Calculated properties

Calculations on CaSiP2 in P41212 (gap: HSE06, wavelength: 589, thickness: 500) with r2SCAN with independent particles and HSE06's gap yield a spread in the absorption edge across light polarizations of 0.11 eV, a linear absorption coefficient at a wavelength of 589 nm of 0.26 per μm, a photovoltaic efficiency limit for an absorber thickness of 500 nm of 13.2 % and an independent-particle electronic dielectric constant of 8.53. With r2SCAN with independent particles and HSE06's gap, we obtain for Cu2SiS3 in Cmc21 (gap: HSE06, wavelength: 589, thickness: 500) a spread in the absorption edge across light polarizations of 0.34 eV, a linear absorption coefficient at a wavelength of 589 nm of 0.00 per μm, a photovoltaic efficiency limit for an absorber thickness of 500 nm of 4.8 % and an independent-particle electronic dielectric constant of 7.00.